Calculated properties

[HSE] a Ge dangling bond (backed by two Si and one Ge) with added Cl near the interface of SiO2 on relaxed Si0.75Ge0.25(001), 0.9 Å into the Si0.75Ge0.25 from interface 1 (remark: one site in one model; the site was built around H, so may be tight; a lower structure may be missing; not checked against measurements): binding energy (positive if bound) relative to a free Cl atom (charge 0 before and after) = 3.28 eV, binding energy (positive if bound) relative to a free Cl atom (Fermi level at the VBM of Si0.75Ge0.25) = 3.28 eV, binding energy (positive if bound) relative to a free Cl atom (Fermi level at mid-gap of Si0.75Ge0.25) = 3.26 eV, binding energy (positive if bound) relative to a free Cl atom (Fermi level at the CBM of Si0.75Ge0.25) = 2.75 eV
[r²SCAN] (V_N + Cl) near the interface of polar-oriented GaN with overlying SiO₂, d = 1.3 Å into GaN, interface 1: Ga-polar GaN(0001)/SiO₂ (remark: one site in one model; the defect moves or rebonds away from this site; includes a wider rearrangement of the stack; not checked against measurements): binding energy (positive if bound) relative to a free Cl atom (charge 0 before and after) = 2.18 eV, binding energy (positive if bound) relative to a free Cl atom (Fermi level at the CBM of GaN) = 2.18 eV
[r²SCAN] trivalent germanium center (three Ge-Ge back bonds) plus added chlorine near the (001) Ge/GeO₂ boundary, d_int = 0.8 Å (in Ge, from interface #1) (remark: one site in one model; the site was built around H, so may be tight; a lower structure may be missing; not checked against measurements): binding energy (positive if bound) relative to a free Cl atom (charge 0 before and after) = 2.90 eV, binding energy (positive if bound) relative to a free Cl atom (Fermi level at the VBM of Ge) = 2.76 eV, binding energy (positive if bound) relative to a free Cl atom (Fermi level at mid-gap of Ge) = 2.62 eV, binding energy (positive if bound) relative to a free Cl atom (Fermi level at the CBM of Ge) = 2.49 eV
[HSE] •Al≡N3 dangling bond with an added Cl, near the interface of Si₃N₄ on polar-face Al₀.₂₅Ga₀.₇₅N, Al₀.₂₅Ga₀.₇₅N side of interface 1 with Si₃N₄ (Al₀.₂₅Ga₀.₇₅N(0001), metal polarity), distance 0.7 Å (remark: one site in one model; the site was built around H, so may be tight; a lower structure may be missing; not checked against measurements): binding energy (positive if bound) relative to a free Cl atom (charge 0 before and after) = 3.48 eV, binding energy (positive if bound) relative to a free Cl atom (Fermi level at the VBM of Al0.25Ga0.75N) = 0.29 eV, binding energy (positive if bound) relative to a free Cl atom (Fermi level at mid-gap of Al0.25Ga0.75N) = 2.15 eV, binding energy (positive if bound) relative to a free Cl atom (Fermi level at the CBM of Al0.25Ga0.75N) = 3.48 eV